{"compound": "zirconium disulfide (ZrS₂)", "space_group": "R3̄m", "system": "biaxial ε_∥ = +2%, (0001) plane", "method": "HSE06+D3(BJ)", "calculated minimum direct band gap [eV]": 2.255}
{"compound": "InScZnO4", "space_group": "R3m", "method": "DFT (r2SCAN)", "formation energy [eV per atom]": -2.45}